Computed values

formula  symmetry  system  method  V/N [Å³/atom]
IrPt2NiSi4  Pm  -  SevenNet-0 (machine-learned potential)  14.4
Ge3Si5  P3m1  -1% biaxial strain in the (0001) plane  MACE-MPA-0 (machine-learned potential)  21.2